Simulation summary

Formula; Space group; System; Functional; Volume [Å³/atom]
Cd2MgTe3; C222; C222 ordered phase, 13% dissimilar pairs; PET-MAD-S 1.6 (machine-learned potential); 31
Al4PtIr3; R-3m; -; DFT (r2SCAN); 14